Task: estimate the DFT (r2SCAN) result for Zr3Ti2Si3(0001) surface (#193).
Answer: electron work function 3.47 eV

Task: estimate the DFT (r2SCAN) result for ThNiGe3(11-2) surface (#10) (treated as non-magnetic).
Answer: electron work function 3.98 eV

Q: What does DFT (r2SCAN) give for the (111) surface of Ti7Ni3 (P4/mmm) (no spin)?
A: The electron work function is 3.88 eV.

Q: What does DFT (r2SCAN) give for TiCo7(11-20) surface (#187)?
A: The electron work function is 4.26 eV.